Computed values

MgMn(SeO4)2 in I-4m2 | r2SCAN+U | square root of the per-axis mean-square displacement (MSD) of Mg at 0 K: 0.062 Å | square root of the per-axis mean-square displacement (MSD) of Mn at 0 K: 0.046 Å | square root of the per-axis mean-square displacement (MSD) of Se at 0 K: 0.036 Å | square root of the per-axis mean-square displacement (MSD) of O at 0 K: 0.064 Å
Yb2O2S in P-3m1 | r²SCAN | square root of the per-axis mean-square displacement (MSD) of Yb at 0 K: 0.030 Å | square root of the per-axis mean-square displacement (MSD) of O at 0 K: 0.053 Å | square root of the per-axis mean-square displacement (MSD) of S at 0 K: 0.048 Å
AmOBr (americium oxybromide) in P4/nmm, no. 129 | r2SCAN+rVV10 | square root of the per-axis mean-square displacement (MSD) of Am at 0 K: 0.030 Å | square root of the per-axis mean-square displacement (MSD) of O at 0 K: 0.056 Å | square root of the per-axis mean-square displacement (MSD) of Br at 0 K: 0.047 Å
chalcopyrite SnMgP2 | r²SCAN | square root of the per-axis mean-square displacement (MSD) of Mg at 0 K: 0.060 Å | square root of the per-axis mean-square displacement (MSD) of Sn at 0 K: 0.039 Å | square root of the per-axis mean-square displacement (MSD) of P at 0 K: 0.051 Å
Al6Ca4O12S in I-43m, no. 217 | r²SCAN | square root of the per-axis mean-square displacement (MSD) of Ca at 0 K: 0.052 Å | square root of the per-axis mean-square displacement (MSD) of Al at 0 K: 0.045 Å | square root of the per-axis mean-square displacement (MSD) of O at 0 K: 0.061 Å | square root of the per-axis mean-square displacement (MSD) of S at 0 K: 0.057 Å
CaGa2O4 (calcium gallate) in Pna2_1, no. 33 | r²SCAN | square root of the per-axis mean-square displacement (MSD) of Ca at 0 K: 0.050 Å | square root of the per-axis mean-square displacement (MSD) of Ga at 0 K: 0.039 Å | square root of the per-axis mean-square displacement (MSD) of O at 0 K: 0.059 Å
CuRb4Si2O7 in P-1, no. 2 | r²SCAN | square root of the per-axis mean-square displacement (MSD) of Rb at 0 K: 0.052 Å | square root of the per-axis mean-square displacement (MSD) of Cu at 0 K: 0.045 Å | square root of the per-axis mean-square displacement (MSD) of Si at 0 K: 0.046 Å | square root of the per-axis mean-square displacement (MSD) of O at 0 K: 0.066 Å
CaIn2S4 (calcium indium sulfide) in Cccm, no. 66 | r²SCAN | square root of the per-axis mean-square displacement (MSD) of Ca at 0 K: 0.061 Å | square root of the per-axis mean-square displacement (MSD) of In at 0 K: 0.043 Å | square root of the per-axis mean-square displacement (MSD) of S at 0 K: 0.055 Å
SnZnSr in P6_3/mmc, no. 194 | r²SCAN | square root of the per-axis mean-square displacement (MSD) of Sr at 0 K: 0.046 Å | square root of the per-axis mean-square displacement (MSD) of Zn at 0 K: 0.050 Å | square root of the per-axis mean-square displacement (MSD) of Sn at 0 K: 0.040 Å
scheelite lutetium orthovanadate | r²SCAN | square root of the per-axis mean-square displacement (MSD) of Lu at 0 K: 0.030 Å | square root of the per-axis mean-square displacement (MSD) of V at 0 K: 0.036 Å | square root of the per-axis mean-square displacement (MSD) of O at 0 K: 0.056 Å
Cu2InAlS4 in I-4 | r²SCAN | square root of the per-axis mean-square displacement (MSD) of Cu at 0 K: 0.054 Å | square root of the per-axis mean-square displacement (MSD) of In at 0 K: 0.041 Å | square root of the per-axis mean-square displacement (MSD) of Al at 0 K: 0.051 Å | square root of the per-axis mean-square displacement (MSD) of S at 0 K: 0.050 Å
HfGd2O5 in C2/c, no. 15 | r²SCAN | square root of the per-axis mean-square displacement (MSD) of Gd at 0 K: 0.032 Å | square root of the per-axis mean-square displacement (MSD) of Hf at 0 K: 0.029 Å | square root of the per-axis mean-square displacement (MSD) of O at 0 K: 0.059 Å
BeZn4S5 in I-4m2, no. 119 | r²SCAN | square root of the per-axis mean-square displacement (MSD) of Zn at 0 K: 0.046 Å | square root of the per-axis mean-square displacement (MSD) of Be at 0 K: 0.070 Å | square root of the per-axis mean-square displacement (MSD) of S at 0 K: 0.048 Å
Ca4GeS5 in I4, no. 79 | r²SCAN | square root of the per-axis mean-square displacement (MSD) of Ca at 0 K: 0.051 Å | square root of the per-axis mean-square displacement (MSD) of Ge at 0 K: 0.060 Å | square root of the per-axis mean-square displacement (MSD) of S at 0 K: 0.054 Å
InHgPSe in R3m, no. 160 | r2SCAN+rVV10 | square root of the per-axis mean-square displacement (MSD) of Hg at 0 K: 0.048 Å | square root of the per-axis mean-square displacement (MSD) of In at 0 K: 0.042 Å | square root of the per-axis mean-square displacement (MSD) of P at 0 K: 0.050 Å | square root of the per-axis mean-square displacement (MSD) of Se at 0 K: 0.046 Å
SnBaSi2O6 in Cmcm, no. 63 | r²SCAN | square root of the per-axis mean-square displacement (MSD) of Ba at 0 K: 0.037 Å | square root of the per-axis mean-square displacement (MSD) of Sn at 0 K: 0.036 Å | square root of the per-axis mean-square displacement (MSD) of Si at 0 K: 0.041 Å | square root of the per-axis mean-square displacement (MSD) of O at 0 K: 0.060 Å
Fe11O12 in P-1 | r2SCAN+U | square root of the per-axis mean-square displacement (MSD) of Fe at 0 K: 0.042 Å | square root of the per-axis mean-square displacement (MSD) of O at 0 K: 0.055 Å
Heusler AlZrCo2 | r²SCAN | square root of the per-axis mean-square displacement (MSD) of Co at 0 K: 0.040 Å | square root of the per-axis mean-square displacement (MSD) of Zr at 0 K: 0.033 Å | square root of the per-axis mean-square displacement (MSD) of Al at 0 K: 0.048 Å
V2ZnS4 in Ima2, no. 46 | r²SCAN | square root of the per-axis mean-square displacement (MSD) of Zn at 0 K: 0.045 Å | square root of the per-axis mean-square displacement (MSD) of V at 0 K: 0.043 Å | square root of the per-axis mean-square displacement (MSD) of S at 0 K: 0.048 Å
BaP4Te2 in Pnma, no. 62 | r2SCAN+rVV10 | square root of the per-axis mean-square displacement (MSD) of Ba at 0 K: 0.043 Å | square root of the per-axis mean-square displacement (MSD) of P at 0 K: 0.050 Å | square root of the per-axis mean-square displacement (MSD) of Te at 0 K: 0.043 Å
Ga2Sr3N4 in Pnna, no. 52 | r²SCAN | square root of the per-axis mean-square displacement (MSD) of Sr at 0 K: 0.042 Å | square root of the per-axis mean-square displacement (MSD) of Ga at 0 K: 0.038 Å | square root of the per-axis mean-square displacement (MSD) of N at 0 K: 0.060 Å
Nb3Cl8 (triniobium octachloride) in P-3m1, no. 164 | r2SCAN+rVV10 | square root of the per-axis mean-square displacement (MSD) of Nb at 0 K: 0.035 Å | square root of the per-axis mean-square displacement (MSD) of Cl at 0 K: 0.052 Å
BaLa2In2O7 in P42/mnm | r²SCAN | square root of the per-axis mean-square displacement (MSD) of Ba at 0 K: 0.039 Å | square root of the per-axis mean-square displacement (MSD) of La at 0 K: 0.033 Å | square root of the per-axis mean-square displacement (MSD) of In at 0 K: 0.032 Å | square root of the per-axis mean-square displacement (MSD) of O at 0 K: 0.063 Å
Co3ScC in Pm-3m, no. 221 | r²SCAN | square root of the per-axis mean-square displacement (MSD) of Sc at 0 K: 0.043 Å | square root of the per-axis mean-square displacement (MSD) of Co at 0 K: 0.041 Å | square root of the per-axis mean-square displacement (MSD) of C at 0 K: 0.053 Å